[rVV10] Se₂TaTe₂Zr [P3̄m1]: density of states N(E) averaged over approximately EF ± 0.2 eV = 0.510 states/eV per atom, Voigt–Reuss–Hill shear modulus = 23.81 GPa, Hill Young's modulus EH = 58.58 GPa, second-order elastic constant C11 = 98.20 GPa, second-order elastic constant C12 = 22.47 GPa, second-order elastic constant C13 = 13.75 GPa